First-principles data

| crystal | case | theory | remark | reaction energy with each species adsorbed separately [eV] |
|---|---|---|---|---|
| the reaction MoO2Cl* → MoOCl* + O* on Mo(110) precovered with 8.0 O per nm² | 1.12 nm² cell | RPBE//rev-vdW-DF2 | this method puts whole depositions too far uphill; the layer rearranges into a higher form than its reference, and a lower one may exist | 0.00 |
| H-transfer step from adsorbed CCHCHCHCHC to the Ru(10-11) surface, CCHCHCHCHC* → CCHCHCCHC* + H* | - | optB88-vdW//rev-vdW-DF2 | not checked against measurements | -0.44 |